Computed values

| Crystal | Symmetry | Case | Method | Remark | Result |
|---|---|---|---|---|---|
| monoclinic Li₄Au₃Cu₃Ge₂ | No. 8 | +3.6% (010) biaxial strain | DFT-PBE | doubtful | elastic strain energy 15.16 meV atom⁻¹ |
| tetragonal Sr₂AlNbO₆ (strontium aluminum niobate) | No. 123 | -2% (100) biaxial strain | SevenNet-l3i5 (machine-learned potential) | - | elastic strain energy 10.38 meV atom⁻¹; mean in-plane stress (negative in compression) -6.881 GPa |
| trigonal ordered Mg₀.₂₅Zn₀.₇₅O | No. 156 | +4.5% uniaxial deformation along [0001] | DFT (LDA) | - | elastic strain energy 10.84 meV atom⁻¹; uniaxial stress (tension positive) 7.117 GPa |
| body-centered tetragonal zinc(II) oxide | - | -0.75% uniaxial deformation along [100] | PET-OMat-S (machine-learned potential) | - | elastic strain energy 0.171 meV atom⁻¹; uniaxial stress (tension positive) -0.546 GPa |
| TiW | Cmmm | -0.8% biaxial strain in the (010) plane | EAM (force field) | - | elastic strain energy 2.538 meV atom⁻¹; mean in-plane stress (negative in compression) -3.067 GPa |
| trigonal ordered Sc₀.₅Ga₀.₅N | No. 156 | -1% (112̄0) biaxial strain | BLYP | - | elastic strain energy 1.996 meV atom⁻¹; mean in-plane stress (negative in compression) -2.309 GPa |
| monoclinic HfTi₂Nb₃C₅N | No. 8 | [001], [010] shear strain component = +6.75% | CHGNet 0.3.0 (machine-learned potential) | - | elastic strain energy 17.12 meV atom⁻¹; shearing stress 7.563 GPa |
| monoclinic GeSi₂O₆ | No. 5 | (001) biaxial strain, ε_∥ = +2.4%, ε_⊥ = 0 | DFT-PBE | - | elastic strain energy 3.192 meV atom⁻¹; mean in-plane stress (negative in compression) 1.828 GPa |
| K3Ca2SbO6 | Fddd | +1.12% shear strain between [001] and [010] | PET-OMat-S (machine-learned potential) | - | elastic strain energy 0.273 meV atom⁻¹; shearing stress 0.487 GPa |
| Al2NP | P3m1 | +2% biaxial strain in the (0001) plane, other dimensions held | PET-OMat-S (machine-learned potential) | - | elastic strain energy 8.971 meV atom⁻¹; mean in-plane stress (negative in compression) 4.475 GPa |
| GaAs (gallium(III) arsenide) | - | +4.5% uniaxial deformation along [110], cell otherwise fixed | DFT (LDA) | - | elastic strain energy 18.07 meV atom⁻¹; uniaxial stress (tension positive) 5.409 GPa |
| trigonal Al₃AsSb₂ | No. 156 | [0001], [11̄00] shear strain component = +4.5% | PET-MAD-S 1.6+D3(BJ) (machine-learned potential) | - | elastic strain energy 4.587 meV atom⁻¹; shearing stress 1.260 GPa |